First-principles data

Task: estimate the PBEsol result for Ti2TaNbCo12 [P4/mmm].
Answer: D(E) averaged from about 0.4 eV below to about 0.4 eV above E_F 1.245 states/eV per atom

Q: What does r²SCAN give for TiTa2Ge3Si3 [C2, no. 5]?
A: The a-axis length is 4.841 angstrom, the lattice constant b is 8.411 angstrom, the cell length c is 6.669 angstrom and the interaxial angle β in the conventional cell is 90.15 °.

Task: estimate the HSE06 result for a (11-20) slab of BaGaAl [P-6m2, no. 187] (film 4.4 angstroms in thickness) (remark: doubtful: it includes the strain energy of another functional's geometry).
Answer: specific surface energy 0.73 J m⁻²

Q: What does PBEsol give for neutral antisite titanium on the ruthenium sublattice in Ti6RuCu5 [P4mm, no. 99] (48-atom cell, μ_i = μ_i(pure element))?
A: The formation energy E_f is 0.80 eV.

Task: estimate the PBEsol result for In2Al2P3Sb [R3m].
Answer: D(E) averaged from about 0.4 eV below to about 0.4 eV above E_F 0.106 states/eV per atom

Q: What does r²SCAN give for substitutional indium on the tin site (12-fold site) in Y2Sn3Sb [I41/amd, no. 141] (1 in every 12 substituted)?
A: The substitutional energy is 0.34 eV.

Q: What does PBEsol give for a neutral indium monovacancy in In2STe2 [Cm, no. 8] (35-atom cell, μ_i = μ_i(pure element)) (remark: doubtful: the cell, or its vacuum, may be too small for this result)?
A: The formation energy E_f is 2.72 eV.

Task: estimate the optB88-vdW result for neutral antisite vanadium on the tantalum sublattice in VTaO4 [P2/c, no. 13] (24-atom cell, μ_i = μ_i(pure element)) (remark: doubtful: it includes the strain energy of another functional's geometry).
Answer: formation energy E_f 1.35 eV